formula; system; method; remark; result
surface decomposition of HCHO* to CH₂* + O* on the Si termination of Mo₃Si(110); -; RPBE//rev-vdW-DF2; -; "barrier height from the adsorbed reactant to the transition state 0.76 eV; E_a,app (from the gas-phase reactant) 0.10 eV"
Si-Si cleavage reaction between F⁻(aq) and the Si(SiH₃)₂(OH)-SiH₃ cluster model of silicon; 6 further explicit waters, etchant at 1 mol/L, associative path; ωB97M-V/C-PCM//B3LYP-D4; "this method missed its lab check; no saddle was found, so a constrained structure stands in for it"; free energy of the Si–Si cleavage transition state TS2 at 25 °C relative to the reactants at infinite separation 57.9 kJ/mol